First-principles data

NaCdAs [F-43m] | SOGGA (remark: without LO-TO splitting) | maximum zone-center phonon frequency (no LO-TO splitting) 209 cm-1
Al3 Bi4 N7 [R3m] | HSE06 | computed energy band gap 0.00 eV
Al2 Ru1 Ti1 [F4̄3m] | B1WC | computed E_g (direct) 1.183 eV
Hg3 S4 Te1 Zn2 [R3m] | Stillinger-Weber (force field) | mean atomic volume 24.6 Å³/atom
As1 At3 [R3̄] | r2SCAN+rVV10 | electron effective mass m* 0.29 m_0
K2NiF4-type Ca₂SiO₄, applied [001]–[100] shear of +4.5% | B3PW91 | computed E_g (direct) 7.232 eV
SrGeP2O8 [C2/m], +1% uniaxial strain along [010], other dimensions held | HSE06+BSE | E_b (lowest direct exciton) 1.239 eV | energy of the first bright exciton 5.797 eV | refractive index n at 589 nm with electron-hole interaction 1.746
La1 N2 O1 Ta1 [Fmm2] | MACE-MPA-0 (machine-learned potential) | mean atomic volume 13.4 Å³/atom
GaBP2 [P3m1], -1% uniaxial strain along [1-100] | r2SCAN+D3(BJ) | computed E_g (direct) 1.302 eV
F6 Mo1 Rb1 [R3̄] | PET-OMat-S (machine-learned potential) (remark: without LO-TO splitting) | maximum zone-center phonon frequency (no LO-TO splitting) 600 cm-1
Al3 Co2 Ir1 [P4/mmm] | MACE-MPA-0 (machine-learned potential) (remark: without LO-TO splitting) | maximum zone-center phonon frequency (no LO-TO splitting) 368 cm-1
Mg4SeTe3 [R3m], -2.4% biaxial strain in the (0001) plane, other dimensions held | evGW0@r2SCAN | computed energy band gap 3.69 eV
MgSc2GeN4 [I-42m] | r2SCAN | mean atomic volume 13.2 Å³/atom
MgCdSe2 [P-4m2], +1.5% biaxial strain in the (100) plane | PBEsol | strain-induced change in total energy 2.845 meV atom⁻¹ | average in-plane stress (σ_xx + σ_yy)/2 (tensile > 0) 1.125 GPa
C2 Ge1 Nb4 Sb1 [P6̄m2] | HSE06 | computed energy band gap 0.00 eV
cubic BaNbO₃ | LDA | near-Fermi-level density of states (DOS, window half-width ≈ 0.4 eV) 0.242 states/eV per atom
P1 Rh1 Ru1 [F4̄3m] | MS0 | mean atomic volume 13.8 Å³/atom
Al1 As3 In4 Sb2 [R3m], under biaxial strain of +1.5% in the (0001) plane, other dimensions fixed | optB88-vdW | computed energy band gap 0.00 eV
Cu4 O4 S1 Se3 Y4 [P4mm] | PBEsol | heat of formation -2.04 eV per atom
N3 Ta1 Ti2 [R32] | PBEsol | heat of formation -1.49 eV per atom
Ta2Co3Al [Cmmm] | PBEsol+DMFT | computed energy band gap 0.00 eV
Au1 Pt2 Ti3 [P4/mmm] | OFR2 | heat of formation -0.69 eV per atom
Ba2 O6 Sc1 Zr1 [Fm3̄m] | HSE06 | computed energy band gap 0.00 eV
ordered In₁.₅Al₀.₅P [Ibam] | HSE06 (remark: without LO-TO splitting) | maximum zone-center phonon frequency (no LO-TO splitting) 430 cm-1
Cd1 K1 Na1 S2 [P2/c], in the KAgCdS₂ lattice | DSH+SOC | computed energy band gap 3.29 eV
Li2Sr2PAs [P-6m2] | MACE-MPA-0 (machine-learned potential) | elastic stiffness coefficient c44 30.65 GPa | ν_VRH 0.215 | isotropic aggregate V_P 4.899 km s⁻¹ | transverse elastic wave velocity in the polycrystal 2.951 km s⁻¹ | θ_D from the mean sound velocity 341.0 K
Al1 B1 P1 Sb1 [P3m1], biaxial ε_∥ = -1%, (0001) plane | r2SCAN | unit-cell edge length a 3.730 angstrom | c-axis lattice parameter 6.373 angstrom | calculated density 4.121 g/cm^3 | mean distance to the closest neighbouring atom 2.153 angstrom | shortest B–neighbor distance in the first coordination shell 1.992 angstrom | maximum first-shell B–neighbour separation r_max 1.992 angstrom
Cd1 Hg1 Mg2 Se4 [I4̄] | BEEF-vdW | heat of formation -0.81 eV per atom
RhBr3 [C2/m], at 4 GPa | HSE06+D3 (remark: without LO-TO splitting) | maximum zone-center phonon frequency (no LO-TO splitting) 282 cm-1
Ca1 Sn1 Zn1 [P6₃mc] | r2SCAN | near-Fermi-level density of states (DOS, window half-width ≈ 0.2 eV) 0.086 states/eV per atom
Ge6 Ta1 Zr2 [C222] | vdW-DF3-opt1 | near-Fermi-level density of states (DOS, window half-width ≈ 0.2 eV) 0.312 states/eV per atom
Fe3Ni3Ga2 [Fmmm] | HSEsol (remark: doubtful: it relaxed to a cell whose proportions differ from the given one's by over 8%) | computed energy band gap 0.00 eV